Computed values

[r²SCAN] amorphous In-Ga-Zn oxide (In:Ga:Zn = 3:2:1), O atom (bonded to 2 In and 2 Ga; 2.94 Å from the defect) at interstitial H (charge -1; as a hydroxyl; nearest metals Ga at 2.4 Å, In at 2.7 Å, Ga at 2.8 Å, Ga at 3.0 Å and Ga at 3.0 Å) (remark: not checked against measurements; a learned potential made the glass; metals trap two of the electrons, and in HSE06 such forms are almost never as stable as charge +1; without the cell's charged background, about 0.2 eV higher per unit of positive charge; with the core hole its sign may differ): initial-state O 1s core-level shift (CLS) from the mean O binding energy in the defect-free film = -0.41 eV, initial-state O 1s core-level binding energy shift relative to the same atom in the defect-free structure = -0.77 eV
[r²SCAN] amorphous In-Ga-Zn-O (In:Ga:Zn = 3:1:2), O atom (bonded to 3 In and 1 Zn; to 2 In and 2 Zn without the defect; 2.78 Å from the defect) at two interstitial H from a split H2 (charge 0; as one H on metal and a hydroxyl; the metals nearest to either H are Zn at 1.6 Å, Zn at 1.9 Å, Ga at 2.3 Å, Zn at 2.5 Å and In at 2.7 Å) (remark: not checked against measurements; a learned potential made the glass; includes a lasting rearrangement of the glass; with the core hole its sign may differ): initial-state O 1s core-level shift (CLS) from the mean O binding energy in the defect-free film = -0.37 eV, initial-state O 1s core-level binding energy shift relative to the same atom in the defect-free structure = -0.10 eV
[r²SCAN] amorphous Ga2O3, O atom (neighbours Ga at 1.84 Å (which has 4 O), Ga at 1.89 Å (5 O), Ga at 2.13 Å (5 O); 2.47 Å from the defect) at an O vacancy with one H 2.9 Å away (charge -1; as H on metal; the missing O was bonded to 3 Ga; the metals nearest to the vacant site are Ga at 1.3 Å, Ga at 1.6 Å, Ga at 2.6 Å, Ga at 3.5 Å and Ga at 3.5 Å) (remark: not checked against measurements; a learned potential made the glass; metals trap two of the electrons; without the cell's charged background, about 0.2 eV higher per unit of positive charge; with the core hole its sign may differ): initial-state O 1s core-level shift (CLS) from the mean O binding energy in the defect-free film = -0.89 eV, initial-state O 1s core-level binding energy shift relative to the same atom in the defect-free structure = -1.01 eV
[r²SCAN] amorphous indium-gallium oxide (2:1 In:Ga), O atom (bonded to 1 In and 2 Ga; 3.38 Å from the defect) at an O vacancy (charge +2; the missing O was bonded to 3 In and 1 Ga; nearest metals Ga at 1.8 Å, In at 2.1 Å, In at 2.1 Å, In at 2.6 Å and Ga at 3.8 Å) (remark: not checked against measurements; a learned potential made the glass; includes a lasting rearrangement of the glass; without the cell's charged background, about 0.2 eV higher per unit of positive charge; with the core hole its sign may differ): initial-state O 1s core-level shift (CLS) from the mean O binding energy in the defect-free film = 0.54 eV, initial-state O 1s core-level binding energy shift relative to the same atom in the defect-free structure = -0.11 eV
[r²SCAN] amorphous In-Ga-Zn-O (In:Ga:Zn = 1:3:2), O atom (neighbours Ga at 1.86 Å (which has 4 O), Ga at 2.04 Å (5 O), Zn at 2.14 Å (5 O), In at 2.41 Å (6 O); 2.33 Å from the defect) at an O vacancy (charge +2; the missing O was bonded to 2 Ga and 1 Zn; nearest metals Ga at 2.0 Å, Zn at 2.2 Å, Ga at 2.2 Å, Ga at 2.9 Å and Ga at 2.9 Å) (remark: not checked against measurements; a learned potential made the glass; without the cell's charged background, about 0.2 eV higher per unit of positive charge; with the core hole its sign may differ): initial-state O 1s core-level shift (CLS) from the mean O binding energy in the defect-free film = 0.77 eV, initial-state O 1s core-level binding energy shift relative to the same atom in the defect-free structure = 0.69 eV
[r²SCAN] amorphous gallium-zinc oxide (1:2 Ga:Zn), O atom (bonded to 3 Zn; 2.99 Å from the defect) at an O vacancy (charge +2; the missing O was bonded to 1 Ga and 3 Zn; nearest metals Zn at 2.1 Å, Zn at 2.3 Å, Zn at 2.5 Å, Ga at 3.1 Å and Zn at 3.3 Å) (remark: not checked against measurements; a learned potential made the glass; includes a lasting rearrangement of the glass; without the cell's charged background, about 0.2 eV higher per unit of positive charge; with the core hole its sign may differ): initial-state O 1s core-level shift (CLS) from the mean O binding energy in the defect-free film = 0.03 eV, initial-state O 1s core-level binding energy shift relative to the same atom in the defect-free structure = 0.52 eV
[r²SCAN] amorphous In-Ga-Zn-O (In:Ga:Zn = 10:1:1), O atom (bonded to 3 In and 1 Ga; 2.79 Å from the defect) at an O vacancy (charge +2; the missing O was bonded to 4 In; nearest metals In at 2.0 Å, In at 2.2 Å, In at 2.3 Å, In at 2.3 Å and Ga at 3.4 Å) (remark: not checked against measurements; a learned potential made the glass; without the cell's charged background, about 0.2 eV higher per unit of positive charge; with the core hole its sign may differ): initial-state O 1s core-level shift (CLS) from the mean O binding energy in the defect-free film = 0.09 eV, initial-state O 1s core-level binding energy shift relative to the same atom in the defect-free structure = -0.02 eV
[r²SCAN] amorphous In-Ga-Zn-O (In:Ga:Zn = 4:1:1), O atom (bonded to 1 In, 1 Ga and 1 Zn; to 1 In, 1 Ga and 2 Zn without the defect; 3.91 Å from the defect) at interstitial H (charge +1; as a hydroxyl; nearest metals Ga at 2.3 Å, Ga at 2.6 Å, In at 2.7 Å, Zn at 3.2 Å and In at 3.2 Å) (remark: not checked against measurements; a learned potential made the glass; without the cell's charged background, about 0.2 eV higher per unit of positive charge; with the core hole its sign may differ): initial-state O 1s core-level shift (CLS) from the mean O binding energy in the defect-free film = 0.39 eV, initial-state O 1s core-level binding energy shift relative to the same atom in the defect-free structure = -0.30 eV
[r²SCAN] amorphous indium-gallium oxide (1:5 In:Ga), O atom (bonded to 3 Ga; 2.98 Å from the defect) at an O vacancy holding one H (charge -1; as H on metal; the missing O was bonded to 1 In and 2 Ga; nearest metals Ga at 1.6 Å, Ga at 2.0 Å, In at 2.2 Å, Ga at 3.3 Å and Ga at 3.3 Å) (remark: not checked against measurements; a learned potential made the glass; metals trap two of the electrons, and in HSE06 such forms are almost never as stable as charge +1; without the cell's charged background, about 0.2 eV higher per unit of positive charge; with the core hole its sign may differ): initial-state O 1s core-level shift (CLS) from the mean O binding energy in the defect-free film = 0.02 eV, initial-state O 1s core-level binding energy shift relative to the same atom in the defect-free structure = 0.15 eV
[r²SCAN] amorphous In-Ga oxide (In:Ga = 1:2), O atom (bonded to 2 In and 1 Ga; 3.89 Å from the defect) at an O vacancy (charge 0; the missing O was bonded to 3 Ga; nearest metals Ga at 1.5 Å, In at 2.2 Å, Ga at 2.8 Å, Ga at 2.9 Å and Ga at 3.4 Å) (remark: not checked against measurements; a learned potential made the glass; with the core hole its sign may differ): initial-state O 1s core-level shift (CLS) from the mean O binding energy in the defect-free film = -0.45 eV, initial-state O 1s core-level binding energy shift relative to the same atom in the defect-free structure = -0.28 eV
[r²SCAN] amorphous indium-zinc oxide (1:2 In:Zn), O atom (neighbours Zn at 1.94 Å (which has 4 O), In at 2.10 Å (5 O), Zn at 2.15 Å (4 O), Zn at 2.18 Å (5 O), Zn at 2.26 Å (5 O)), sample 5, generated by quenching, no defect introduced (remark: not checked against measurements; a learned potential made the glass): initial-state O 1s core-level shift (CLS) from the mean O binding energy in the defect-free film = 0.11 eV
[r²SCAN] amorphous In-Ga-Zn-O (In:Ga:Zn = 2:1:3), O atom (bonded to 2 In, 1 Ga and 1 Zn; to 1 In, 1 Ga and 1 Zn without the defect; 3.79 Å from the defect) at an O vacancy holding one H (charge +1; as H on metal; the missing O was bonded to 1 In, 1 Ga and 1 Zn; nearest metals Zn at 1.9 Å, In at 2.2 Å, In at 3.0 Å, Zn at 3.1 Å and Zn at 3.1 Å) (remark: not checked against measurements; a learned potential made the glass; includes a lasting rearrangement of the glass; without the cell's charged background, about 0.2 eV higher per unit of positive charge; with the core hole its sign may differ): initial-state O 1s core-level shift (CLS) from the mean O binding energy in the defect-free film = 0.33 eV, initial-state O 1s core-level binding energy shift relative to the same atom in the defect-free structure = 0.66 eV
[r²SCAN] amorphous In-Ga-Zn oxide (In:Ga:Zn = 4:2:3), O atom (bonded to 3 Ga; to 3 Ga and 1 Zn without the defect; 3.80 Å from the defect) at interstitial H (charge -1; as a hydroxyl; nearest metals Zn at 2.4 Å, In at 2.7 Å, In at 2.8 Å, In at 2.8 Å and Ga at 3.4 Å) (remark: not checked against measurements; a learned potential made the glass; it may ionize in a larger cell; metals trap two of the electrons, and in HSE06 such forms are almost never as stable as charge +1; includes a lasting rearrangement of the glass; without the cell's charged background, about 0.2 eV higher per unit of positive charge; with the core hole its sign may differ): initial-state O 1s core-level shift (CLS) from the mean O binding energy in the defect-free film = 0.59 eV, initial-state O 1s core-level binding energy shift relative to the same atom in the defect-free structure = 0.36 eV
[r²SCAN] amorphous gallium-zinc oxide (2:1 Ga:Zn), O atom (bonded to 3 Ga; to 3 Ga and 1 Zn without the defect; 2.78 Å from the defect) at an O vacancy holding two H (charge +2; as one H on metal and a hydroxyl; the missing O was bonded to 2 Ga and 1 Zn; nearest metals Zn at 1.7 Å, Ga at 1.8 Å, Ga at 3.1 Å, Ga at 3.3 Å and Ga at 3.3 Å) (remark: not checked against measurements; a learned potential made the glass; includes a lasting rearrangement of the glass; without the cell's charged background, about 0.2 eV higher per unit of positive charge; with the core hole its sign may differ): initial-state O 1s core-level shift (CLS) from the mean O binding energy in the defect-free film = 0.93 eV, initial-state O 1s core-level binding energy shift relative to the same atom in the defect-free structure = -0.27 eV
[r²SCAN] amorphous indium-gallium oxide (3:1 In:Ga), O atom (bonded to 3 In; 3.54 Å from the defect) at an O vacancy holding one H (charge +1; as H on metal; the missing O was bonded to 3 In and 1 Ga; nearest metals In at 2.1 Å, Ga at 2.2 Å, In at 2.2 Å, In at 2.5 Å and In at 3.4 Å) (remark: not checked against measurements; a learned potential made the glass; without the cell's charged background, about 0.2 eV higher per unit of positive charge; with the core hole its sign may differ): initial-state O 1s core-level shift (CLS) from the mean O binding energy in the defect-free film = -0.55 eV, initial-state O 1s core-level binding energy shift relative to the same atom in the defect-free structure = 0.08 eV
[r²SCAN] amorphous indium-zinc oxide (1:1 In:Zn), O atom (bonded to 3 In and 1 Zn; 3.54 Å from the defect) at interstitial H (charge -1; as a hydroxyl; nearest metals Zn at 2.3 Å, Zn at 2.5 Å, In at 2.8 Å, Zn at 3.3 Å and In at 3.3 Å) (remark: not checked against measurements; a learned potential made the glass; it may ionize in a larger cell; metals trap two of the electrons, and in HSE06 such forms are almost never as stable as charge +1; without the cell's charged background, about 0.2 eV higher per unit of positive charge; with the core hole its sign may differ): initial-state O 1s core-level shift (CLS) from the mean O binding energy in the defect-free film = 0.20 eV, initial-state O 1s core-level binding energy shift relative to the same atom in the defect-free structure = -0.06 eV
[r²SCAN] amorphous Ga-Zn oxide (Ga:Zn = 5:1), O atom (bonded to 2 Ga and 1 Zn; 3.28 Å from the defect) at an O vacancy holding one H (charge -1; as H on metal; the missing O was bonded to 3 Ga; nearest metals Ga at 1.8 Å, Ga at 1.8 Å, Ga at 1.9 Å, Zn at 3.6 Å and Ga at 3.6 Å) (remark: not checked against measurements; a learned potential made the glass; metals trap two of the electrons; without the cell's charged background, about 0.2 eV higher per unit of positive charge; with the core hole its sign may differ): initial-state O 1s core-level shift (CLS) from the mean O binding energy in the defect-free film = -0.49 eV, initial-state O 1s core-level binding energy shift relative to the same atom in the defect-free structure = -0.11 eV
[r²SCAN] amorphous In-Ga-Zn-O (In:Ga:Zn = 2:3:1), O atom (neighbours In at 2.08 Å (which has 5 O), In at 2.08 Å (6 O), Zn at 2.15 Å (5 O), In at 2.50 Å (5 O); 3.76 Å from the defect) at an O vacancy (charge 0; the missing O was bonded to 3 In and 1 Ga; nearest metals In at 1.7 Å, In at 2.3 Å, Ga at 2.5 Å, Ga at 2.8 Å and In at 2.8 Å) (remark: not checked against measurements; a learned potential made the glass; with the core hole its sign may differ): initial-state O 1s core-level shift (CLS) from the mean O binding energy in the defect-free film = -0.41 eV, initial-state O 1s core-level binding energy shift relative to the same atom in the defect-free structure = -0.63 eV
[r²SCAN] amorphous InGaZnO4 of low density (4.75 g/cm³), O atom (bonded to 1 In and 2 Ga; 3.84 Å from the defect) at two interstitial H from a split H2 (charge 0; as one H on metal and a hydroxyl; the metals nearest to either H are Zn at 1.9 Å, In at 1.9 Å, Ga at 2.4 Å, In at 2.5 Å and Zn at 3.2 Å) (remark: not checked against measurements; a learned potential made the glass; with the core hole its sign may differ): initial-state O 1s core-level shift (CLS) from the mean O binding energy in the defect-free film = 0.51 eV, initial-state O 1s core-level binding energy shift relative to the same atom in the defect-free structure = 0.18 eV
[r²SCAN] amorphous In-Ga-Zn-O (In:Ga:Zn = 3:1:1), O atom (bonded to 3 In and 1 Ga; 3.66 Å from the defect) (the higher in shift of 2 such) at an O vacancy (charge +2; the missing O was bonded to 4 In; nearest metals In at 2.2 Å, In at 2.6 Å, In at 2.7 Å, In at 3.1 Å and In at 3.6 Å) (remark: not checked against measurements; a learned potential made the glass; without the cell's charged background, about 0.2 eV higher per unit of positive charge; with the core hole its sign may differ): initial-state O 1s core-level shift (CLS) from the mean O binding energy in the defect-free film = 0.26 eV, initial-state O 1s core-level binding energy shift relative to the same atom in the defect-free structure = -0.29 eV
[r²SCAN] amorphous indium-zinc oxide (2:1 In:Zn), O atom (bonded to 2 In and 1 Zn; to 2 In and 2 Zn without the defect; 3.46 Å from the defect) at interstitial H (charge +1; as a hydroxyl; nearest metals Zn at 2.4 Å, In at 2.6 Å, In at 2.8 Å, In at 2.8 Å and In at 3.4 Å) (remark: not checked against measurements; a learned potential made the glass; includes a lasting rearrangement of the glass; without the cell's charged background, about 0.2 eV higher per unit of positive charge; with the core hole its sign may differ): initial-state O 1s core-level shift (CLS) from the mean O binding energy in the defect-free film = -0.03 eV, initial-state O 1s core-level binding energy shift relative to the same atom in the defect-free structure = -0.40 eV
[r²SCAN] amorphous In-Zn oxide (In:Zn = 5:1), O atom (bonded to 3 In; to 4 In without the defect; 2.07 Å from the defect) at interstitial H (charge -1; as a hydroxyl; nearest metals In at 2.5 Å, In at 2.5 Å, In at 2.6 Å, In at 2.9 Å and In at 2.9 Å) (remark: not checked against measurements; a learned potential made the glass; the structure isn't a minimum in HSE06; it may ionize in a larger cell; metals trap two of the electrons, and in HSE06 such forms are almost never as stable as charge +1; includes a lasting rearrangement of the glass; without the cell's charged background, about 0.2 eV higher per unit of positive charge; with the core hole its sign may differ): initial-state O 1s core-level shift (CLS) from the mean O binding energy in the defect-free film = -0.08 eV, initial-state O 1s core-level binding energy shift relative to the same atom in the defect-free structure = -0.21 eV
[r²SCAN] amorphous indium-zinc oxide (1:5 In:Zn), O atom (bonded to 2 In and 2 Zn; 2.95 Å from the defect) at an O vacancy (charge 0; the missing O was bonded to 4 Zn; nearest metals Zn at 1.6 Å, Zn at 1.7 Å, Zn at 1.8 Å, Zn at 2.5 Å and In at 3.0 Å) (remark: not checked against measurements; a learned potential made the glass; it may ionize in a larger cell; with the core hole its sign may differ): initial-state O 1s core-level shift (CLS) from the mean O binding energy in the defect-free film = 0.08 eV, initial-state O 1s core-level binding energy shift relative to the same atom in the defect-free structure = 0.12 eV
[r²SCAN] amorphous In-Ga-Zn oxide (In:Ga:Zn = 2:1:1), O atom (bonded to 3 In and 1 Zn; 3.05 Å from the defect) at an O vacancy (charge 0; the missing O was bonded to 1 In and 2 Ga; nearest metals Ga at 1.1 Å, Ga at 1.7 Å, In at 2.6 Å, In at 3.0 Å and Zn at 3.3 Å) (remark: not checked against measurements; a learned potential made the glass; with the core hole its sign may differ): initial-state O 1s core-level shift (CLS) from the mean O binding energy in the defect-free film = -0.37 eV, initial-state O 1s core-level binding energy shift relative to the same atom in the defect-free structure = -0.04 eV